DFT results

Fe2Rh3O8 (C2/m) / r²SCAN+U / density: 5.99 g cm⁻³ / formation energy with respect to competing phases: 25 meV per atom
tetragonal Cr2OsO6 (P4_2/mnm) / r2SCAN / density: 7.15 g cm⁻³ / formation energy with respect to competing phases: -34 meV per atom / cohesive energy per atom: 5.45 eV/atom / Fermi-level density of states: 0.05 per eV per atom
monoclinic Te6ICl2 (Cm) / r²SCAN+rVV10 / density: 5.25 g cm⁻³ / formation energy with respect to competing phases: 24 meV per atom / cohesive energy per atom: 2.35 eV/atom
rhombohedral GaTaN2 (R-3m) / r2SCAN / density: 10.89 g cm⁻³
hexagonal Y(OH)Se (P6_3mc) / r²SCAN+D4 / density: 4.79 g cm⁻³
orthorhombic Y2FeC4 (Ibam) / PBE / density: 5.16 g cm⁻³ / formation energy with respect to competing phases: -34 meV per atom / cohesive energy per atom: 6.70 eV/atom / Fermi-level density of states: 0.11 per eV per atom
BCl3 (P63/m) / r²SCAN+D4 / density: 1.88 g cm⁻³ / formation energy with respect to competing phases: -359 meV per atom; vs experimental value: BCl3 (hexagonal, P63): density = 1.8 g/cm³ (calculated from unit cell)
tetragonal Li2CaTiO4 (I-42m) / r²SCAN+U / density: 3.09 g cm⁻³ / formation energy with respect to competing phases: 33 meV per atom
rhombohedral Cs3W2I9 (R3m) / r²SCAN+rVV10 / density: 5.66 g cm⁻³ / formation energy with respect to competing phases: 41 meV per atom / cohesive energy per atom: 3.15 eV/atom
trigonal Li3MgCd2P3 (P3m1) / r2SCAN / density: 3.61 g cm⁻³ / formation energy with respect to competing phases: 1 meV per atom / cohesive energy per atom: 2.76 eV/atom
hexagonal Zr6OsPd2 (P-62m) / PBEsol / density: 8.94 g cm⁻³ / Fermi-level density of states: 1.02 per eV per atom
monoclinic Rb2Au2P2Se6 (C2/m) / r²SCAN+rVV10 / density: 5.50 g cm⁻³ / formation energy with respect to competing phases: -15 meV per atom / cohesive energy per atom: 3.28 eV/atom
orthorhombic LaGd3O4Br4 (Amm2) / r²SCAN+D3 / density: 6.68 g cm⁻³ / formation energy with respect to competing phases: 8 meV per atom
tetragonal Ac2Ti2As2O3 (I4/mmm) / r2SCAN / density: 7.34 g cm⁻³ / cohesive energy per atom: 5.99 eV/atom / Fermi-level density of states: 0.208 per eV per atom
PtZn (Pm-3m), no spin / r2SCAN / density: 15.30 g cm⁻³ / cohesive energy per atom: 4.15 eV/atom / Fermi-level density of states: 0.463 per eV per atom
tetragonal K2NaFeO2 (P4/nmm) / r2SCAN / density: 2.63 g cm⁻³ / formation energy with respect to competing phases: 60 meV per atom / cohesive energy per atom: 3.43 eV/atom
orthorhombic Cu2CdSe6 (Pnnm) / r2SCAN / density: 6.13 g cm⁻³ / formation energy with respect to competing phases: 37 meV per atom / cohesive energy per atom: 2.89 eV/atom / Fermi-level density of states: 0.38 per eV per atom
CrS (Cccm) / r²SCAN+rVV10 / density: 3.68 g cm⁻³ / formation energy with respect to competing phases: 135 meV per atom / cohesive energy per atom: 4.18 eV/atom; vs experimental value: CrS (phase not stated): density = 4.09 g/cm³, cohesive energy = 824 kJ/mol (heats of formation)
LiCl (P63mc) / r²SCAN+rVV10 / density: 1.75 g cm⁻³ / formation energy with respect to competing phases: 19 meV per atom / cohesive energy per atom: 3.57 eV/atom; vs experimental value: LiCl (Fm-3m): density = 2.068 g/cm³ (single crystal, 295 K), cohesive energy = 165.2 kcal/mol
monoclinic CaYAgS3 (C2/m) / r²SCAN+rVV10 / density: 4.22 g cm⁻³ / formation energy with respect to competing phases: 16 meV per atom / cohesive energy per atom: 5.02 eV/atom
Fe3V3Mo2O18 (P21/m) / r²SCAN+U / density: 2.68 g cm⁻³ / formation energy with respect to competing phases: 28 meV per atom
tetragonal TiMnPd2 (I4/mmm) / r2SCAN / density: 8.72 g cm⁻³ / formation energy with respect to competing phases: 17 meV per atom / cohesive energy per atom: 4.56 eV/atom / Fermi-level density of states: 0.41 per eV per atom
cubic ThFe2 (Fd-3m) / r2SCAN / density: 10.94 g cm⁻³ / formation energy with respect to competing phases: 117 meV per atom / cohesive energy per atom: 4.97 eV/atom / Fermi-level density of states: 1.21 per eV per atom
orthorhombic MnCoGe (Ima2) / r2SCAN / density: 7.97 g cm⁻³ / formation energy with respect to competing phases: -9 meV per atom / cohesive energy per atom: 4.19 eV/atom / Fermi-level density of states: 0.29 per eV per atom